First-principles data

crystal & case & method & remark & A$_{iso}$(²⁵Mg) [MHz] & ²⁵Mg axial hyperfine parameter b (A∥ = a + 2b) [MHz] \\
\hline
MgO & lithium replacing magnesium (LiMg), charge 0, spin 1/2, about C4v symmetry, nucleus: Mg with 6 O at 2.06 to 2.14 Å, 2.14 Å from the atom with the most spin, mean of 4 alike & DD-PBE0 on HSE06 geometries & HSE06, which gave the structure, may spread the hole too far; the isotropic part lacks core polarization & 2.13 & -0.23 \\